Simulation summary

[MACE-MPA-0 (machine-learned potential)] Ga₆P₃SbAs₂ (Pm): longitudinal acoustic velocity (polycrystalline average) = 4.971 km/s, S-wave velocity of the polycrystalline material = 2.772 km/s, Debye temperature from elastic wave velocities = 322.7 K
[MACE-MPA-0 (machine-learned potential)] Cu2MnNiAs2 (P21/m): Voigt–Reuss–Hill shear modulus = 20.50 GPa, modulus of elasticity (Hill average) = 56.01 GPa, Poisson's ratio (Hill) = 0.366
[PBEsol] Na5Cl4Br (R-3m), (11-20) surface, 4.0 Å film: CBM depth below vacuum = 2.02 eV
[PBE] Hf₃Ge₃N₈ (R3) (remark: doubtful): formation energy = -0.66 eV per atom
[PBEsol] HfO₂ (P4₂/nmc), V_Hf⁰ defect, 48-atom cell: average outward displacement of the defect's nearest neighbors = 0.097 Å, largest host-atom relaxation distance = 0.195 Å
[MEAM (force field)] MnCo₃ (Pmmm), (110) surface, 6.1 Å film: surface energy γ = 1.74 J m-2
[PET-OMat-S (machine-learned potential)] Ta5NbN6 (P-62m): B0 = 310 GPa
[r2SCAN+rVV10] 3C-AlN, Sc_Al defect, 1 in 27 (remark: doubtful: it includes the strain energy of another functional's geometry): ΔE_sub = 0.46 eV
[RPBE] AlSb (F-43m), (110) surface, 8.7 Å film (remark: doubtful: it includes the strain energy of another functional's geometry): surface energy γ = 0.45 J m-2
[EAM (force field)] Ti₃Ag (P6₃/mmc), (0001) surface, 4.8 Å film: surface energy γ = 1.21 J m-2
[PBEsol] OsGa3 (P42/mnm), (001) surface, 6.7 Å film: surface energy γ = 2.09 J m-2
[PBEsol+D3(BJ)] ordered In₀.₇₅Ga₀.₂₅N (Cm) (remark: doubtful: the gap is so narrow that the bands may be crossed or inverted): calculated min. direct gap = 0.077 eV
[HSE06@PBE] ZrSeS2 (Pm), sheet, 2 layers: calculated band-gap energy = 1.68 eV
[r²SCAN] AgInSn (P3m1), (11-20) surface, 6.9 Å film: surface energy γ = 0.41 J m-2
[PBEsol] GaAlO₃ (R32), V_Al⁰ defect, 40-atom cell, from the pure elements: defect formation enthalpy ΔHf = 12.22 eV
[PBE] FeCl₂ (R-3m), 2D slab, 1 layer: density of electronic states g(E) within roughly 0.2 eV on either side of the Fermi level = 0.745 states/eV per atom, spin polarisation of the electronic states near the Fermi level = -100 %, max. atomic spin moment ms = 3.434 Bohr magnetons
[LDA] Pb₃CdSe₂Te₂ (R-3m), Te_Se⁰ defect, 32-atom cell, from the pure elements: defect formation enthalpy ΔHf = 0.39 eV
[LDA] ZrTiS2Se2 (P-3m1) (remark: doubtful): density of electronic states g(E) within roughly 0.4 eV on either side of the Fermi level = 0.289 states/eV per atom
[HSE06@PBE] orthorhombic BaI2 (Pnma), (010) surface, 8.2 Å film: valence band maximum below the vacuum level = 7.32 eV
[r²SCAN] wurtzite Si₀.₅Ge₀.₅, (11-20) surface, 11.9 Å film, hydrogen-capped: CBM depth below vacuum = 3.24 eV
[r2SCAN+D4] wurtzite AlAs (P6₃mc), V_As⁰ defect, 72-atom cell (remark: doubtful): total spin moment per cell = 0.500 Bohr magnetons, max. atomic spin moment ms = 0.040 Bohr magnetons
[PET-OMAD-S (machine-learned potential)] Sr2Br2ClI (P3m1): formation energy = -2.02 eV per atom
[PBEsol] ordered In₀.₂Ga₀.₈Sb (R3m), (11-20) surface, 8.8 Å film: surface energy γ = 0.50 J m-2
[PBEsol] PdAuSn8 (C222) (remark: without LO-TO splitting): highest Γ-point phonon frequency = 161 cm⁻¹